Computed values

r²SCAN+rVV10 run on slab of Si(110) whose top-layer atoms are each capped with one H, etch step (*Si)(*SiH)2SiI + I2(g) → (*Si)(*SiH)SiI2 + *SiHI (I2 breaking the Si-Si chain bond), 1.25 nm² cell (remark: not checked against measurements) finished: binding energy of the reactant to the surface (negative if bound) = -0.43 eV, product energy relative to the separated reactants = 1.49 eV, reaction energy at the most favourable site found (product relative to separated reactants) = 0.84 eV